First-principles data

Formula; System; Theory; Remark; Core-level C 1s binding-energy shift (relative to C bonded to 2 H and 2 C in gaseous BuPO3H2, 1.52 and 1.52 Å from its heavy neighbours) [eV]
amorphous SiO2 surface with OH at an areal density of 4.1 nm⁻²; "C atom (in a molecule with no bond to the surface; bonded to 2 H and 2 C; one of 2 alike) of intact adsorbed BuPO3H2, θ = 0.69 nm⁻²"; PBEsol ΔSCF on r2SCAN+rVV10 geometries; "not checked against measurements; one small patch, and a learned potential made the glass; the surface is metastable, as it has a lower form"; -0.78